Compound; Space group; System; Theory; Remark; Result
ordered Cd0.75Zn0.25Te(010) surface; Cm; 6.8 Å thick layer; DFT (PBEsol); -; "average distance from each atom to its closest neighbor 2.680 Å; film thickness t from the outermost nuclear positions 5.006 Å; smallest interatomic separation 2.562 Å"
ZrNb3(010) surface; Cmmm; 7.2 Å thick layer; DFT (PBEsol); -; "average distance from each atom to its closest neighbor 2.812 Å; film thickness t from the outermost nuclear positions 4.996 Å; smallest interatomic separation 2.753 Å"
Bi2Te2S; R-3m; 2D slab, layer number N = 1; PBE+D3(BJ); -; "average distance from each atom to its closest neighbor 3.006 Å; geometric thickness (center to center of the outermost atoms) 7.070 Å; cell parameter a 4.218 Å"
hcp nickel(0001) surface; P6_3/mmc; 10.2 Å thick layer; DFT (PBE); -; "average distance from each atom to its closest neighbor 2.472 Å; film thickness t from the outermost nuclear positions 8.116 Å; smallest interatomic separation 2.470 Å"
dicobalt boride (Co2B); I4/mcm; (101) surface, 8.0 Å thick layer; DFT (PBEsol); -; "average distance from each atom to its closest neighbor 2.046 Å; film thickness t from the outermost nuclear positions 6.717 Å; smallest interatomic separation 2.007 Å"
hexagonal molybdenum disilicide(0001) surface; -; 13.1 Å thick layer; DFT (PBEsol); -; "average distance from each atom to its closest neighbor 2.499 Å; film thickness t from the outermost nuclear positions 11.01 Å; smallest interatomic separation 2.437 Å"
rhombohedral sodium niobate(11-20) surface; R3c; 5.5 Å thick layer; DFT (r2SCAN); -; "average distance from each atom to its closest neighbor 1.968 Å; film thickness t from the outermost nuclear positions 4.323 Å; smallest interatomic separation 1.775 Å"
KSbO2; C2/c; (001) surface, 9.2 Å film; DFT (PBEsol); -; "average distance from each atom to its closest neighbor 2.140 Å; film thickness t from the outermost nuclear positions 7.338 Å; smallest interatomic separation 1.899 Å"
orthorhombic platinum silicide(010) surface; -; 3.6 Å thick layer; DFT (LDA); -; "average distance from each atom to its closest neighbor 2.419 Å; film thickness t from the outermost nuclear positions 2.640 Å; smallest interatomic separation 2.419 Å"
rutile-type nickel fluoride(001) surface; -; 7.7 Å thick layer; DFT (PBEsol); doubtful; "average distance from each atom to its closest neighbor 1.874 Å; film thickness t from the outermost nuclear positions 5.936 Å; smallest interatomic separation 1.836 Å"
Bi2Sb4Se6Te3; C2/m; 2D slab, 2L; r2SCAN+D3(BJ); -; "average distance from each atom to its closest neighbor 2.863 Å; geometric thickness (center to center of the outermost atoms) 17.19 Å; average spacing between adjacent layers 9.930 Å"
In2AlAs3(100) surface; I-4m2; 10.5 Å thick layer; DFT (r2SCAN); -; "average distance from each atom to its closest neighbor 2.540 Å; film thickness t from the outermost nuclear positions 9.054 Å; smallest interatomic separation 2.425 Å"
Si2CGe(11-20) surface; R3m; 5.1 Å thick layer; DFT (PBEsol); -; "average distance from each atom to its closest neighbor 2.060 Å; film thickness t from the outermost nuclear positions 4.654 Å; smallest interatomic separation 1.793 Å"
GaInO3(11-20) surface; R3c; 7.9 Å thick layer; DFT (r2SCAN); -; "average distance from each atom to its closest neighbor 1.940 Å; film thickness t from the outermost nuclear positions 6.940 Å; smallest interatomic separation 1.860 Å"
NiAs-type scandium monotelluride(10-10) surface; P6_3/mmc; 3.5 Å thick layer; DFT (PBEsol); -; "average distance from each atom to its closest neighbor 2.881 Å; film thickness t from the outermost nuclear positions 2.212 Å; smallest interatomic separation 2.881 Å"
Al5GaSe6; -; 2D slab; DFT (PBE); -; "average distance from each atom to its closest neighbor 2.467 Å; geometric thickness (center to center of the outermost atoms) 4.897 Å; cell parameter a 6.551 Å; mean bond length at the Al site for 4-fold coordination 2.494 Å"